DFT results

Within LAK on r2SCAN geometries, an O atom (bonded to 3 In; 3.44 Å from the defect) at an O vacancy (charge 0; the missing O was bonded to 3 In and 1 Zn; nearest metals Zn at 1.6 Å, In at 1.6 Å, In at 2.3 Å, In at 2.5 Å and Ga at 3.6 Å) in InGaZnO4 in the amorphous state (remark: such values missed their lab check; a learned potential made the glass) is found to have a ¹⁷O quadrupole coupling constant (C_Q) of 4.20 MHz.
An O atom (bonded to 3 Ga at 1.91 to 1.96 Å) in Ga2O3 in the amorphous state (pristine structure from quench run 4) was studied in r2SCAN (remark: such values missed their lab check; a learned potential made the glass), where its ¹⁷O quadrupole coupling constant (C_Q) equals 4.90 MHz and its electric field gradient asymmetry parameter equals 0.42.